DFT results

Q: What does r²SCAN give for HLaLiP in P4/nmm?
A: The ΔE(VB1–VB2) is 0.10 eV.

Task: estimate the r²SCAN result for AuCa₄Mg in C2/c.
Answer: E_form -0.30 eV/atom